Computed values

According to PBEsol, tetragonal BaPtSi3 (I4mm, no. 107) has a formation energy per atom of -0.71 eV per atom.

According to PET-MAD-S 1.6 (machine-learned potential), orthorhombic SnTe (Pnma, no. 62) (remark: doubtful: it includes the strain energy of another functional's geometry) has a formation energy per atom of -0.27 eV per atom. Experiment gives SnTe (Fm-3m) a formation enthalpy of -0.318 eV/atom (298 K).

According to HSE06, RaPtBr3Cl3 (Cm) has a formation energy per atom of -1.25 eV per atom.

According to MACE-MPA-0 (machine-learned potential), orthorhombic Co3PtCu5 (Fmm2, no. 42) has a formation energy per atom of 0.07 eV per atom.

According to r2SCAN, rhombohedral SrNi4O8 (R-3m, no. 166) (remark: doubtful: it includes the strain energy of another functional's geometry) has a formation energy per atom of -1.39 eV per atom.

At the TM level, Cs2K2HgSb2 (R-3m) (remark: doubtful: it includes the strain energy of another functional's geometry) shows a formation energy per atom of -0.40 eV per atom.

At the WC level, cubic Fe3CoSn4 (Im-3m, no. 229) (remark: not the ground state; doubtful: it includes the strain energy of another functional's geometry) shows a formation energy per atom of 0.18 eV per atom.

According to r2SCAN, tetragonal La3Ti2N6 (I4/mmm, no. 139) has a formation energy per atom of -1.64 eV per atom.

According to optB88-vdW, a two-dimensional crystal of monoclinic W3Mo2S5Se5 (Cm, no. 8) (1 layer) (remark: doubtful: it includes the strain energy of another functional's geometry) has a formation energy per atom of -0.71 eV per atom.

According to SCAN, alpha-PbO2 (Pbcn) (remark: doubtful: it includes the strain energy of another functional's geometry) has a formation energy per atom of -0.99 eV per atom. In the lab, it shows a formation enthalpy of -265.8 kJ/mol, or -0.9183 eV/atom (α, 298 K).

At the r2SCAN level, hexagonal Nb2CoNi3 (P6_3/mmc, no. 194) (remark: doubtful) shows a formation energy per atom of -0.15 eV per atom.

At the HSE06 level, trigonal Cu2Ag7 (P-31m, no. 162) shows a formation energy per atom of 0.05 eV per atom.